DFT results

Task: estimate the PBEsol result for a (110) film of NiPt (around 12 Å thick, {100} surface in the parent cubic setting).
Answer: density of states within about 0.2 eV of the Fermi level 1.564 states/eV per atom, spin polarisation near the Fermi level -57.43 % and largest spin moment on one atom 0.849 μB

Q: What does r2SCAN give for a sheet of TaSnSe₄ [P2/m] (thickness of 2 layers)?
A: The density of states within about 0.2 eV of the Fermi level is 0.382 states/eV per atom.